Formula	Space group	Method	Remark	Result
BaSr2CaMg4Co4Sn8	I4/mmm	DFT-r2SCAN	-	density 5.649 g/cm³; mean distance to the nearest neighbour 2.661 Å; lattice constant a 7.006 Å; lattice constant c 19.59 Å; mean distance from the Sn site to its 2 nearest neighbours 2.482 Å
CrCa2O3I	P4/nmm	rVV10	-	density 4.257 g/cm³; mean distance to the nearest neighbour 2.230 Å; lattice constant a 3.907 Å; lattice constant c 15.69 Å; mean distance from the I site to its 9 nearest neighbours 3.462 Å
ScCuBe2Te4	Aem2	DFT-HSE06	-	density 5.012 g/cm³; mean distance to the nearest neighbour 2.496 Å; lattice constant a 8.552 Å; lattice constant b 8.495 Å; lattice constant c 11.62 Å
Al4As3Sb	I-42m	DFT-HSE06	-	density 3.874 g/cm³; mean distance to the nearest neighbour 2.489 Å; lattice constant a 5.799 Å; lattice constant c 23.18 Å
Li2MgSiS4	P1	DFT-PBEsol	-	density 1.964 g/cm³; mean distance to the nearest neighbour 2.225 Å; lattice constant a 6.267 Å; lattice constant b 6.353 Å; lattice constant c 8.437 Å
Al2Au2Ni2TaZr	P3m1	DFT-r2SCAN	-	density 10.89 g/cm³; mean distance to the nearest neighbour 2.509 Å; lattice constant a 4.240 Å; lattice constant c 8.205 Å; mean distance from the Ta site to its first shell of neighbours 2.426 Å
Sr2NdRuO6	Fm-3m	DFT-PBEsol	doubtful	density 6.191 g/cm³; mean distance to the nearest neighbour 2.160 Å; lattice constant a 8.214 Å; mean distance from the Sr site to its 12 nearest neighbours 2.906 Å
Zr2SnS3Se3	R3	r²SCAN+D3(BJ)	-	density 4.751 g/cm³; mean distance to the nearest neighbour 2.587 Å; lattice constant a 6.484 Å; lattice constant c 18.26 Å; mean distance from the Sn site to its 6 nearest neighbours 2.649 Å